Simulation summary

## interstitial O in the coincidence interface of θ-CuAl2(001), terminated by Al, with WC-type TaN(0001), terminated by Ta, one solute per 1.08 nm² of interface, lattice-matched at 3:15 surface cells with a 15° twist, mismatch strain of 0.1% and -3.7% taken up by TaN
r2SCAN results
remark: not checked against measurements; an idealized interface, with no sites tried inside the TaN; the host has moments that may be an artifact; the conductor would break within itself first; the fracture surfaces are metastable
fracture-surface segregation energy of an interstitial solute relative to bulk CuAl2, solute on the CuAl2 side (negative if bound): -0.83 eV